Computed values

[HSE06] BaCdPF [No. 129]: calculated Eg = 1.86 eV
[r²SCAN+rVV10 with HSE06 band edges] C2/m Ga2O3(100) on Pmc21 AlInN2(010) [wurtzite (10-10)]: barrier height for holes going from Ga₂O₃ to AlInN₂ = -1.76 eV, barrier height for electrons going from AlInN₂ to Ga₂O₃ = -0.105 eV
[HSE06] boron carbide [No. 11]: calculated Eg = 3.80 eV [experiment: B4C (rhombohedral, R-3m): band gap 2.1 eV (298 K, listed as direct)]
[r²SCAN] VW₄B₃ [No. 140]: modulus of rigidity = 211 GPa, Young's modulus of elasticity = 525 GPa
[r²SCAN+rVV10] P42/mnm IrO2(100) on P63/mmc Be(0001): work of separation per unit area = 6.18 J/m^2, shortest film–substrate distance = 1.52 angstrom, contact potential difference Φ(IrO₂) − Φ(Be) = 0.693 eV
[r²SCAN+rVV10 with HSE06 band edges] Cr(110) on Y2SiO5(−111) (X2 oxyorthosilicate structure): n-type barrier height = 2.47 eV
[r²SCAN+rVV10] film of tetragonal CoSn₂(100) on rhombohedral double perovskite Ba₂BiSbO₆(0001), lattice match 3 (remark: this method failed a lab check: work of separation): work of separation per unit area = 0.859 J/m^2
[r²SCAN+rVV10] Fd-3m La2Zr2O7(110) on Pnma La2TiO5(001): work of separation per unit area = 1.77 J/m^2, shortest film–substrate distance = 1.92 angstrom, interface dipole = 0.255 eV